First-principles data

trigonal PbSiCSn (space group P3m1, #156), pressure: 0.5 GPa / DFT (LDA) (remark: doubtful) / N(E) within ~0.2 eV of E$_{F}$ 0.311 states/eV per atom
rhombohedral ZnSiAs$_{2}$ (space group R3m, #160) / DFT-PBEsol / N(E) within ~0.2 eV of E$_{F}$ 0.158 states/eV per atom / average Fermi velocity 4.288 10⁵ m/s
tetragonal TiW$_{2}$GeSi$_{5}$ (space group I4mm, #107), (001) plane strained biaxially by +3%, remaining dimensions unchanged / r2SCAN+rVV10 / N(E) within ~0.2 eV of E$_{F}$ 0.241 states/eV per atom
NaCl-type LaS, pressure: 3 GPa / DFT-PBE / N(E) within ~0.2 eV of E$_{F}$ 0.456 states/eV per atom / average Fermi velocity 8.698 10⁵ m/s
cubic FeTi (space group Pm$\bar{3}$m, #221), (001) in-plane biaxial strain of +3.6% / DFT (LDA) (remark: doubtful) / N(E) within ~0.2 eV of E$_{F}$ 0.390 states/eV per atom
cubic Pd$_{5}$Ta (space group F$\bar{4}$3m, #216) / DFT (LDA) / N(E) within ~0.2 eV of E$_{F}$ 0.511 states/eV per atom
orthorhombic WVN$_{2}$ (space group Pmm2, #25) / DFT-PBEsol / N(E) within ~0.2 eV of E$_{F}$ 0.460 states/eV per atom / G$_{Hill}$ 245.4 GPa / VRH-averaged elastic modulus E 605.2 GPa
hexagonal TiS (space group P6$_{3}$mc, #186) / DFT-PBE (remark: doubtful) / N(E) within ~0.2 eV of E$_{F}$ 0.571 states/eV per atom
orthorhombic IrZrSi$_{2}$ (space group Pmn2$_{1}$, #31), keeping the TiIrSi$_{2}$ lattice / DFT-r2SCAN / N(E) within ~0.2 eV of E$_{F}$ 0.398 states/eV per atom
monoclinic GaCo$_{2}$LiO$_{4}$ (space group C2/m, #12), (001) in-plane biaxial strain of +2% / DFT-PBE (remark: doubtful) / N(E) within ~0.2 eV of E$_{F}$ 0.068 states/eV per atom
orthorhombic Al$_{4}$Mo$_{3}$Ti$_{3}$ (space group Amm2, #38), strained +1.12% in shear between [001] and [100] / DFT-PBEsol / N(E) within ~0.2 eV of E$_{F}$ 0.434 states/eV per atom / elastic strain energy 0.731 meV/atom / shear stress τ 1.397 GPa
tetragonal NiCoSi$_{4}$ (space group P4/mmm, #123) / DFT-r2SCAN / N(E) within ~0.2 eV of E$_{F}$ 0.167 states/eV per atom
orthorhombic RuPbS$_{4}$ (space group Cmmm, #65) / DFT-PBEsol / N(E) within ~0.2 eV of E$_{F}$ 1.012 states/eV per atom
orthorhombic MoWGe$_{2}$Si$_{2}$ (space group Amm2, #38) / WC (remark: doubtful) / N(E) within ~0.2 eV of E$_{F}$ 0.159 states/eV per atom
SrTaNb2C6 (space group Cm), -3.6% biaxial strain in the (010) plane / DFT-r2SCAN / N(E) within ~0.2 eV of E$_{F}$ 0.395 states/eV per atom
tetragonal Ru$_{2}$CeSi$_{2}$ (space group I4/mmm, #139) / DFT-PBEsol / N(E) within ~0.2 eV of E$_{F}$ 1.127 states/eV per atom / degree of spin polarisation around E$_{F}$ 23.06 % / largest local spin magnetic moment μ$_{spin}$ 0.245 μ_B